Simulation summary

Task: estimate the ωB97M-V//ωB97X-D3(BJ) result for the gas-phase ion-pair formation e⁻ + FeCp(CO)2 → FeCp(CO)⁻ + CO⁺ + e⁻ (remark: not checked against measurements; spin-contaminated).
Answer: thermochemical threshold energy at 0 K 14.83 eV

Q: What does PBE0-D3(BJ)//ωB97X-D3(BJ) give for the gas-phase dissociative ionization e⁻ + BMe2Cl → BMeCl⁺ + CH3 + 2 e⁻ (remark: not checked against measurements)?
A: The thermochemical threshold energy at 0 K is 11.11 eV.

Q: What does r2SCAN-D4//ωB97X-D3(BJ) give for the gas-phase dissociative electron attachment e⁻ + FeMe2 → FeMe + CH3⁻ (remark: not checked against measurements)?
A: The thermochemical threshold energy at 0 K is 2.40 eV.

Task: estimate the PBE0-D3(BJ)//ωB97X-D3(BJ) result for the gas-phase ion-pair formation e⁻ + BCl3(NMe3) → BCl2(NMe3)⁺ + Cl⁻ + e⁻ (remark: not checked against measurements).
Answer: thermochemical threshold energy at 0 K 6.56 eV

Task: estimate the r2SCAN-D4//ωB97X-D3(BJ) result for the gas-phase dissociative ionization e⁻ + SiEtF3 → SiF3 + C2H5⁺ + 2 e⁻ (remark: not checked against measurements).
Answer: thermochemical threshold energy at 0 K 12.11 eV

Q: What does r2SCAN-D4//ωB97X-D3(BJ) give for the gas-phase electron-impact dissociative ionization e + RuO₃F → RuO₃⁺ + F + 2e (remark: not checked against measurements; the double hybrid and the other functionals disagree)?
A: The thermochemical threshold energy at 0 K is 14.07 eV.

Task: estimate the CCSD(T)//ωB97X-D3(BJ) result for dissociative attachment of an electron to an isolated Mo(OH) molecule yielding OH⁻ and atomic Mo (remark: not checked against measurements).
Answer: thermochemical threshold energy at 0 K 1.80 eV

Q: What does PBE0-D3(BJ)//ωB97X-D3(BJ) give for the gas-phase dissociative ionization e⁻ + Ti(vinyl)4 → Ti(vinyl)3 + C2H3⁺ + 2 e⁻ (remark: not checked against measurements)?
A: The thermochemical threshold energy at 0 K is 11.24 eV.

Q: What does r2SCAN-D4//ωB97X-D3(BJ) give for the gas-phase dissociative electron attachment e⁻ + HfOBr2 → HfBr2 + O⁻ (remark: not checked against measurements)?
A: The thermochemical threshold energy at 0 K is 6.02 eV.

Q: What does PBE0-D3(BJ)//ωB97X-D3(BJ) give for the loss of Cl⁻ from YCl₃(PH₃) on gas-phase electron attachment to leave neutral YCl₂(PH₃) (remark: not checked against measurements)?
A: The thermochemical threshold energy at 0 K is 2.06 eV.

Q: What does ωB97M-V//ωB97X-D3(BJ) give for the gas-phase dissociative electron attachment e⁻ + Si(OH)(OEt)3 → Si(OH)(OEt)2 + OEt⁻ (remark: not checked against measurements)?
A: The thermochemical threshold energy at 0 K is 3.80 eV.

Q: What does CCSD(T)//ωB97X-D3(BJ) give for the gas-phase dissociative ionization e⁻ + InMe2(iPr) → InMe(iPr)⁺ + CH3 + 2 e⁻ (remark: not checked against measurements)?
A: The thermochemical threshold energy at 0 K is 8.39 eV.

Task: estimate the CCSD(T)//ωB97X-D3(BJ) result for the gas-phase dissociative electron attachment e⁻ + BH2(SiMe3) → BH(SiMe3)⁻ + H (remark: not checked against measurements).
Answer: thermochemical threshold energy at 0 K 3.37 eV

Q: What does ωB97M-V//ωB97X-D3(BJ) give for the gas-phase ion-pair formation e⁻ + Zr(NEtMe) → Zr⁻ + NEtMe⁺ (rearranged) + e⁻ (remark: not checked against measurements; a ground state's spin is unsure; an atom's spin-orbit lowering may be too small)?
A: The thermochemical threshold energy at 0 K is 8.28 eV.

Q: What does r2SCAN-D4//ωB97X-D3(BJ) give for the reaction CuH₂(g) + e⁻ → CuH⁺(g) + H⁻(g) + e⁻ (remark: not checked against measurements)?
A: The thermochemical threshold energy at 0 K is 10.38 eV.

Q: What does r2SCAN-D4//ωB97X-D3(BJ) give for the loss of Cl⁻ from BFCl₂ on gas-phase electron attachment to leave neutral BFCl (remark: not checked against measurements)?
A: The thermochemical threshold energy at 0 K is 1.47 eV.

Task: estimate the ωB97M-V//ωB97X-D3(BJ) result for the gas-phase electron-impact dissociative ionization e + CrO₂(NH₂)₂ → CrO(NH₂)₂⁺ + O + 2e (remark: not checked against measurements; unsure, as CCSD(T) disagrees; the double hybrid and the other functionals disagree; a structure keeps a stray imaginary mode).
Answer: thermochemical threshold energy at 0 K 12.46 eV

Task: estimate the B2GP-PLYP-D3(BJ)//ωB97X-D3(BJ) result for the gas-phase dissociative ionization e⁻ + SnMe3(OMe) → SnMe2(OMe)⁺ + CH3 + 2 e⁻ (remark: not checked against measurements).
Answer: thermochemical threshold energy at 0 K 9.34 eV

Task: estimate the r2SCAN-D4//ωB97X-D3(BJ) result for the reaction SbCl₂Br(g) + e⁻ → SbClBr⁺(g) + Cl⁻(g) + e⁻ (remark: not checked against measurements).
Answer: thermochemical threshold energy at 0 K 7.99 eV

Task: estimate the PBE0-D3(BJ)//ωB97X-D3(BJ) result for the dissociative (e,2e) reaction of gas-phase SiHCl₃ leading to neutral SiHCl₂ and the Cl⁺ ion (remark: not checked against measurements).
Answer: thermochemical threshold energy at 0 K 17.58 eV

Task: estimate the PBE0-D3(BJ)//ωB97X-D3(BJ) result for the gas-phase dissociative electron attachment e⁻ + SiMe(NEt2) → Si(NEt2) + CH3⁻ (remark: not checked against measurements).
Answer: thermochemical threshold energy at 0 K 3.05 eV

Task: estimate the B2GP-PLYP-D3(BJ)//ωB97X-D3(BJ) result for the gas-phase dissociative ionization e⁻ + MoEtCl3 → MoEtCl2 + Cl⁺ + 2 e⁻ (remark: not checked against measurements).
Answer: thermochemical threshold energy at 0 K 16.76 eV

Task: estimate the r2SCAN-D4//ωB97X-D3(BJ) result for dissociative electron capture by gaseous IrFCl₃ to give IrCl₃⁻ and atomic fluorine (remark: not checked against measurements; a ground state's spin is unsure).
Answer: thermochemical threshold energy at 0 K 0.48 eV

Task: estimate the B2GP-PLYP-D3(BJ)//ωB97X-D3(BJ) result for the gas-phase ion-pair formation e⁻ + AlMe3(NHMe2) → AlMe2(NHMe2)⁺ + CH3⁻ + e⁻ (remark: not checked against measurements).
Answer: thermochemical threshold energy at 0 K 8.32 eV

Task: estimate the B2GP-PLYP-D3(BJ)//ωB97X-D3(BJ) result for the gas-phase dissociative ionization e⁻ + Au(CNMe) → Au⁺ + CNMe + 2 e⁻ (CNMe: methyl isocyanide) (remark: not checked against measurements).
Answer: thermochemical threshold energy at 0 K 10.26 eV

Task: estimate the CCSD(T)//ωB97X-D3(BJ) result for the gas-phase dissociative ionization e⁻ + AlCl(PH3) → AlCl + PH3⁺ + 2 e⁻ (remark: not checked against measurements).
Answer: thermochemical threshold energy at 0 K 9.88 eV

Q: What does B2GP-PLYP-D3(BJ)//ωB97X-D3(BJ) give for the reaction IrOBr₂(g) + e⁻ → IrBr₂⁺(g) + O⁻(g) + e⁻ (remark: not checked against measurements; a ground state's spin is unsure)?
A: The thermochemical threshold energy at 0 K is 12.81 eV.

Q: What does B2GP-PLYP-D3(BJ)//ωB97X-D3(BJ) give for the gas-phase dissociative ionization e⁻ + RuCpH(CO)2 → RuCpH(CO)⁺ + CO + 2 e⁻ (remark: not checked against measurements)?
A: The thermochemical threshold energy at 0 K is 10.03 eV.

Task: estimate the ωB97M-V//ωB97X-D3(BJ) result for the dissociative (e,2e) reaction of gas-phase CFClI leading to neutral CFI and the Cl⁺ ion (remark: not checked against measurements).
Answer: thermochemical threshold energy at 0 K 15.70 eV

Task: estimate the ωB97M-V//ωB97X-D3(BJ) result for the gas-phase dissociative electron attachment e⁻ + NbF5(C2H4) → NbF4(C2H4)⁻ + F (remark: not checked against measurements).
Answer: thermochemical threshold energy at 0 K 2.66 eV

Q: What does B2GP-PLYP-D3(BJ)//ωB97X-D3(BJ) give for the gas-phase dissociative ionization e⁻ + RuH2(PF3)4 → RuH(PF3)4 + H⁺ + 2 e⁻ (remark: not checked against measurements)?
A: The thermochemical threshold energy at 0 K is 16.68 eV.

Q: What does B2GP-PLYP-D3(BJ)//ωB97X-D3(BJ) give for the gas-phase dissociative electron attachment e⁻ + tBuNH2 → (CH3)2CNH2 + CH3⁻ (parent molecule: tert-butylamine) (remark: not checked against measurements)?
A: The thermochemical threshold energy at 0 K is 3.38 eV.